| Crystal | Symmetry | Functional | Spectral width of the hyperbolic regime [eV] | Average interband dielectric loss factor ε″ over the 800–2500 nm band |
|---|---|---|---|---|
| LaAgIn6 | Cmmm | DFT-r2SCAN | 0.00 | 73 |
| Ga2AgMg2 | C2/m | DFT-r2SCAN | 0.00 | 35 |
| Mg3Pd3AgZn2 | P-62m | DFT-r2SCAN | 0.00 | 36 |
| SnAuCa2 | P4/mmm | DFT-r2SCAN | 0.29 | 20 |